Compound & Symmetry & Method & ωp [eV] & rms band velocity at the Fermi level [×10⁵ m/s] & Bulk resistivity × electron mean free path [×10⁻¹⁶ Ω m²] & min. plasma freq. [eV] & ωp,max [eV] & Figure of merit ρλ along the optimal transport axis [×10⁻¹⁶ Ω m²] \\
\hline
monoclinic PtNi5Te12 & No. 12 & r2SCAN+rVV10 & 3.01 & 4.28 & 25.5 & 2.79 & 3.17 & 23.6 \\
tetragonal Mg6ScLa & No. 123 & DFT (r2SCAN) & 3.30 & 3.28 & 16.8 & 3.22 & 3.47 & 15.9 \\
tetragonal GaHf & No. 141 & DFT (r2SCAN) & 3.56 & 4.79 & 19.0 & 2.50 & 3.98 & 15.0 \\
monoclinic FeCrAs4 & No. 10 & DFT (r2SCAN) & 1.44 & 1.76 & 54.4 & 0.81 & 1.90 & 34.5 \\
monoclinic AlGa5Ti6 & No. 12 & DFT (r2SCAN) & 4.47 & 4.34 & 11.2 & 4.01 & 4.69 & 10.2 \\
orthorhombic Ru2CaGe2 & No. 70 & DFT (r2SCAN) & 1.50 & 2.85 & 70.5 & 1.06 & 2.00 & 41.3 \\
rhombohedral Hf4LaSe8 & No. 166 & r2SCAN+rVV10 & 3.36 & 6.21 & 28.1 & 1.41 & 3.99 & 20.0 \\
tetragonal CuZrHfMg & No. 99 & DFT (r2SCAN) & 3.51 & 5.08 & 21.8 & 2.88 & 3.78 & 19.0 \\
Ca5In4Ge & P4/mmm & DFT (r2SCAN) & 5.37 & 8.49 & 15.0 & 4.80 & 5.64 & 13.4 \\
tetragonal Au4NiMg2 & No. 139 & DFT (r2SCAN) & 4.09 & 5.75 & 20.0 & 3.42 & 4.38 & 19.8 \\
tetragonal AlScSi2 & No. 119 & DFT (r2SCAN) & 4.16 & 5.19 & 16.4 & 3.91 & 4.61 & 12.2 \\
hexagonal NbTe2 & No. 194 & r2SCAN+rVV10 & 2.56 & 3.26 & 26.1 & 1.04 & 3.04 & 18.6 \\